First-principles data

r²SCAN run on amorphous InGaZnO4 (cooled at 270 K/ps), O atom (bonded to 1 In, 1 Ga and 2 Zn; 3.25 Å from the defect) at interstitial H (charge -1; as H on metal; nearest metals In at 1.9 Å, In at 1.9 Å, Zn at 2.9 Å, Ga at 3.1 Å and Zn at 3.7 Å) (remark: such values missed their lab check; a learned potential made the glass; usually not the lowest form at this charge) finished: C_Q(¹⁷O) = 2.63 MHz, electric field gradient asymmetry parameter = 0.31
HISS run on N-for-O substitution in amorphous In-Zn oxide with 1 In to every 2 Zn, at an O position whose bonds measured 2.02 and 2.04 Å to Zn and 2.09 and 2.16 Å to In before the defect was created (remark: a learned potential made the glass; not checked against measurements, and a related check on crystals missed; a single hole may be bound too weakly; one site in one model) finished: charge-state transition level (+/0) under the CBM = 0.90 eV, charge-state transition level (0/-) under the CBM = 0.76 eV, charge-state transition level (+/0) referenced to the VBM = 2.04 eV, charge-state transition level (0/-) referenced to the VBM = 2.17 eV
r²SCAN+rVV10 run on wurtzite Al₀.₆₇Sc₀.₃₃N with 12.5% Gd on the cation sublattice, fully relaxed, single Al₂₆Sc₁₆Gd₆N₄₈ SQS finished: longitudinal bulk acoustic wave velocity along the c axis, open circuit = 7.57 km/s
PBEsol run on Heusler Ni₂HfAl [Fm-3m, cubic] (remark: not checked against measurements) finished: ρ₀λ product (constant mean free path approximation) = 9.29 ×10⁻¹⁶ Ω m²
PBEsol run on the 180° domain wall on (100) in polar orthorhombic (Pca21) ZrO2, with the tetragonal pattern kept and the polar layers in register, strained across the polar axis by 0% along a and +3% along b (remark: not checked against measurements) finished: domain wall energy = 141.1 mJ/m², energy barrier for collective wall migration by one step (O remains in its cation tetrahedron) = 84.4 mJ/m², polarization discontinuity across the wall, O retained in its cation tetrahedron = 99.2 μC/cm²
r²SCAN+rVV10 run on Mo(110) with 8.0 F per nm² on its terrace, etch step *MoF3 + *F → MoF4(g) (the Mo is an adatom, and takes F from the terrace), 1.12 nm² cell (remark: not checked against measurements; the open-shell product is less sure) finished: reaction energy with the separated products as the final state = 3.84 eV, product desorption energy = 4.07 eV
ωB97X-D3(BJ) run on gaseous BMe2(NMe3)⁺, singlet, cation of: dimethyl(trimethylamine)boron finished: vibrational zero-point energy = 5.541 eV
r²SCAN run on amorphous InGaZnO_x (In/Ga/Zn molar ratio 4/1/1), O atom (bonded to 3 In and 1 Ga; 2.73 Å from the defect) at an O vacancy (charge +2; the missing O was bonded to 2 In, 1 Ga and 1 Zn; nearest metals Ga at 2.3 Å, In at 2.3 Å, In at 2.5 Å, Zn at 2.7 Å and In at 3.6 Å) (remark: not checked against measurements; a learned potential made the glass; includes a lasting rearrangement of the glass; without the cell's charged background, about 0.2 eV higher per unit of positive charge; with the core hole its sign may differ) finished: initial-state O 1s core-level binding energy shift relative to the O average in the defect-free film = 0.33 eV, ΔE_B(O 1s, initial state) with respect to the same site in the defect-free cell = 0.42 eV
ωB97M-V//ωB97X-D3(BJ) run on the gas-phase dissociation TiCl3(OEt)⁺ → TiCl3⁺ + OEt (remark: not checked against measurements; a structure keeps a stray imaginary mode; the ion is at best metastable) finished: ΔE of dissociation at 0 K = 2.64 eV
ωB97X-D3(BJ) run on gaseous SbF2Cl⁻, doublet, anion of: chlorodifluoroantimony finished: Sb Hirshfeld charge = 0.22 e, lowest net atomic charge on F from Hirshfeld population analysis = -0.40 e, highest q_Hirshfeld among the F atoms = -0.30 e, Cl Hirshfeld charge = -0.52 e, Hirshfeld spin population on the Sb atom = 0.85, Hirshfeld spin population per F atom = 0.05
LAK run on BaRu₂Ge₂ [Fddd, orthorhombic], r²SCAN geometry, a < b < c setting finished: mean Fermi velocity v_F = 3.15 ×10⁵ m/s
rev-vdW-DF2 run on reaction Ru(C2H5)Cp(CO)2* → Ru(C2H5)Cp(CO)* + CO* on Ru(0001) precovered with 5.0 C2H5 per nm², A = 1.59 nm² (remark: this method missed its lab check on clean surfaces' barriers; the layer rearranges into a higher form than its reference, and a lower one may exist; the search may have missed a lower arrangement of the layer) finished: activation energy from the adsorbed reactant = 0.64 eV, transition-state energy relative to the gas-phase reactant = -0.49 eV
r²SCAN-D4/SMD//B3LYP-D4 with no outer waters run on the aqueous conversion of [Ta(H2PO4)2(OH)3(H2O)] (octahedral, singlet, ligand bound by 2 phosphoryl O, protonated at phosphoryl O ×4) to [Ta(H2PO4)2(OH)3] (octahedral, singlet, ligand bound by 3 phosphoryl O, protonated at phosphoryl O ×4), balanced by liquid water; ligand, in any protonation state: phosphate (remark: not checked against measurements) finished: standard-state Gibbs free energy change (25 °C) = 25.7 kJ mol⁻¹
HSE06 run on H_i (intralayer) in free-standing monolayer 2H-MoSe₂ (remark: not checked against measurements) finished: binding energy of the free neutral atom to the sheet (positive if bound) = 0.97 eV
r²SCAN on r²SCAN+rVV10 geometries run on clean Si(100)-p(2×2) surface with asymmetric dimers, intact adsorbed SiH2(NMe2)2, 0.85 nm⁻² coverage (remark: partly dissociated, with a bond stretched by over 18%) finished: ΔE_vac relative to the adsorbate-free surface = -1.23 eV
PBEsol + defect scattering theory run on WSi₂ [I4/mmm, tetragonal] (remark: not checked against measurements; this defect holds the excess only below a site fraction of about 2e-05 at 400 °C; only the initial slope, as a whole at.% may add far less; may not be converged with the cell's size) finished: residual resistivity per at.% excess W in the dilute limit, with Si vacancies as the compensating defect = 348 μΩ·cm